Simulation summary

Compound; Symmetry; Functional; Result
UGaCsS4; P2_1/m, no. 11; r2SCAN+rVV10; hole effective mass along [010] 7.5 m_e
FrK4Cl5; Immm; r2SCAN+rVV10; hole effective mass along [010] 0.33 m_e
Tm3NdS6; P2_1/m, no. 11; r2SCAN; "hole mass 3° off [10−1] 0.34 m_e; hole effective mass along [010] 1.4 m_e; hole mass 5° off [101] 2.0 m_e"
Zn3P2O8; P2_1/c, no. 14; r2SCAN; "mh at 2° to the (001) plane normal 1.1 m_e; hole effective mass along [010] 1.5 m_e; hole effective mass at 2 degrees from the crystallographic a direction 3.1 m_e"
Bi3O10P2; P-1, no. 2; r2SCAN; "hole mass 17° off [1−10] 9.7 m_e; hole eff. mass (25° from bc-plane normal) 12 m_e; effective mass of holes at 7° to the c-axis 20 m_e"
KOH; P21/c; r2SCAN; "hole effective mass along [001] 1.4 m_e; hole effective mass along [010] 2.7 m_e"
YPaN2Se; I4mm; r2SCAN; "m* of holes parallel to the (001) plane 0.59 m_e; hole effective mass along [001] 1.2 m_e"
C6H9ClN2O2; C2/c, no. 15; r2SCAN+rVV10; "effective mass of holes at 4° to the c-axis 2.5 m_e; hole effective mass along [010] 29 m_e; hole eff. mass (4° from bc-plane normal) 34 m_e"